Simulation summary

rhombohedral Sc4MgZn3 (R-3m) was studied in DFT-r2SCAN, where its bulk modulus B equals 73 GPa.

trigonal Sr3TeS2 (P-3m1) was studied in r²SCAN+rVV10, where its bulk modulus B equals 47 GPa.

Within DFT-r2SCAN, orthorhombic HfWSi (Pnma) is found to have a bulk modulus B of 211 GPa.

Within DFT-r2SCAN, hexagonal V4ZnGaC2 (P-6m2) is found to have a bulk modulus B of 179 GPa.